Simulation summary

harmonic transition-state theory on RPBE//rev-vdW-DF2 predicts that the reaction NO* → N* + O* on Al/Cu-terminated θ-CuAl2(101) (remark: the surface itself rearranges) has a base-10 logarithm of the per-site reverse rate constant in s⁻¹ at 300 °C and unit coverages of -12.2.
harmonic transition-state theory on RPBE//rev-vdW-DF2 predicts that the reaction H₂* → 2 H* on Si-terminated tetragonal WSi₂(112) precovered with 8.0 Cl per nm² (periodic surface cell of 1.24 square nanometres) (remark: the surface itself rearranges; the layer rearranges into a lower form than its reference; the layer has a lower arrangement that the search missed; may include a further rebuilding of the surface; the products may have a lower form, or attract; the saddle is mainly another motion than the bond's breaking) has a base-10 logarithm of the per-site reverse rate constant in s⁻¹ at 300 °C and unit coverages of 10.1.